r²SCAN run on zinc-blende GaN in F-43m, (331) surface (remark: may be polar) finished: surface energy = 2.64 J/m²
r²SCAN run on ZrPtSn in F-43m, (100) surface finished: surface energy = 1.94 J/m²
r²SCAN+rVV10 run on Ta4SiTe4 in Pbam, (130) facet (remark: perhaps lowered by a distortion) finished: surface energy = 0.17 J/m²
r²SCAN run on GaRh3Mg2 in Cmmm, (110) facet finished: surface energy = 1.94 J/m²
r²SCAN+rVV10 run on thallium carbodiimide (Tl2CN2) in P-1, (01-1) facet finished: surface energy = 0.19 J/m²
r²SCAN+rVV10 run on Sn16AsF56B7 in Cm, (20-3) facet finished: surface energy = 0.22 J/m²
RPBE run on Cu7Ni4Li in P-1, (001) facet, spin polarisation off finished: surface energy = 1.27 J/m²
r²SCAN run on alpha-cuprous aluminum tetrachloride, (001) facet finished: surface energy = 0.16 J/m²
r²SCAN+rVV10 run on ZrSBr in Pmmn, (001) facet finished: surface energy = 0.14 J/m²
r²SCAN run on PtMg2Sc in Cmcm, (041) facet finished: surface energy = 1.11 J/m²
r²SCAN run on Al2Si2O7 in C2/m, (111) facet (remark: perhaps lowered by a distortion) finished: surface energy = 0.70 J/m²
r²SCAN run on chalcopyrite zinc tin arsenide in I-42d, (103) facet finished: surface energy = 0.76 J/m²